At the r2SCAN+U+rVV10 level, monoclinic Br12 Cu5 Mn1 (C2/m, #12) shows a conduction-band effective mass of 2.80 m_e.
At the r2SCAN+rVV10 level, triclinic C15H11ClO2 (P-1, #2) shows an elastic stiffness C24 of -0.5 GPa, an elastic stiffness C25 of 0.1 GPa, an elastic stiffness C26 of 0.8 GPa, an elastic stiffness C34 of -1.2 GPa, an elastic stiffness C35 of 3.6 GPa and an elastic stiffness C36 of -2.6 GPa.
According to r2SCAN meta-GGA, rhombohedral As2 Eu1 Zr1 (R-3m, #166) has a ρλ along the worst axis of 97.7 ×10⁻¹⁶ Ω m².
According to r2SCAN meta-GGA, tetragonal Cu3 Rh4 Sb1 (I4/mmm, #139) has an atomic volume of 13.7 A^3/atom.